First-principles data

r2SCAN with half a core hole run on underdense amorphous InGaZnO4 of density 5.53 g/cm³, O atom (neighbours Ga at 1.80 Å (which has 4 O), Zn at 2.06 Å (4 O), In at 2.17 Å (6 O)), defect-free, quenched sample 1, 1 eV broadening, energy scale calibrated to ZnO's measured peak (remark: not checked against measurements; a learned potential made the glass) finished: X-ray absorption cross-section σ at O K-edge peak 1 of 3 = 1.14 Mb, O K-edge XAS peak cross-section (peak 2 of 3) = 0.75 Mb, O K-edge XAS peak height (absolute cross section, 3rd of 3 peaks) = 0.43 Mb